With r²SCAN, we obtain for the Lu 4d core level of LuAu3Al7 [R-3c] (reference: lutetium, in space group 194) a core-level binding energy shift of 0.79 eV, a core-level shift excluding final-state screening of 0.43 eV and a core-level shift due to final-state effects of 0.36 eV.